According to RPBE, aluminum at the Σ17 (410)[001] symmetric tilt boundary in face-centered cubic copper (one impurity atom per 0.79 nm²) (remark: the same calculation in r2SCAN missed its lab check) has a solute segregation energy to the lowest-energy site from a substitutional site in bulk Cu (negative if bound) of -0.06 eV.